Computed values

With HSE06, we obtain for a Li-for-Mg substitution (Li$_{Mg}$) in MgZnSe$_{2}$ (No. 115) (an ordered alloy) a distance from the Li atom to its nearest neighbour, Se (charge +1) of 2.35 Å and a displacement of the Li atom from the lattice site (charge +1) of 0.43 Å.